Computed values

When SbB3O6 (space group C2) is calculated with r²SCAN, the rms atomic displacement of antimony per Cartesian direction at 298 K is 0.080 Å, the rms atomic displacement of boron per Cartesian direction at 298 K is 0.081 Å and the rms atomic displacement of oxygen per Cartesian direction at 298 K is 0.099 Å.
When amorphous Fe65B28Ti7 is calculated with r²SCAN (remark: a learned potential made the glass; the density missed its lab check), the mean coordination by solid-angle shells is 12.020 and the mean bond length by solid-angle shells is 2.44 Å.
We ran r²SCAN on CuPtTi2 (space group P2_1/m) and found that its Vzz(Pt) is 13.0 ×10²¹ V/m² and its Pt quadrupolar asymmetry parameter ηQ is 0.09.
We ran HSE06+SOC on conduction-band electrons in La3Si3Cl2 (space group C2/m) and found that its maximum PF/τ at 600 K is 0.96 ×10¹⁰ W/(m K² s) and its maximum PF/τ at 900 K is 3.2 ×10¹⁰ W/(m K² s).
When iridium-193 Mössbauer spectra of IrK3O4 (space group I4/mmm) is calculated with r²SCAN, the ΔEQ(Ir) is 4.12 mm/s, the Vzz(Ir) is 26.7 ×10²¹ V/m² and the Ir quadrupolar asymmetry parameter ηQ is 0.00.
We ran r²SCAN+rVV10 on OsOBrCl (space group Imm2) and found that its Vzz(Os) is -36.3 ×10²¹ V/m², its Os quadrupolar asymmetry parameter ηQ is 0.19, its modulus of the osmium nuclear quadrupole coupling e²Qq/h is 755 MHz and its highest nuclear quadrupole resonance frequency of osmium is 380 MHz.
When chromium at an interstitial site (Cr_i) in bixbyite indium oxide (space group Ia-3) (Δμ at the growth limit of lowest defect ΔHf) is calculated with r²SCAN with HSE06 band edges (remark: further charges may be stable), the energy of formation for net charge +4 with the electron chemical potential at the VBM is -5.14 eV and the energy of formation for net charge +3 with the electron chemical potential at the VBM is -4.83 eV.
We ran r²SCAN+U shifted to the HSE06 gap on strontium molybdate(IV) (space group C2/m) and found that its computed optical absorption onset relative to Eg is 0.26 eV and its α at 589 nm (direct transitions only) is 21 per μm.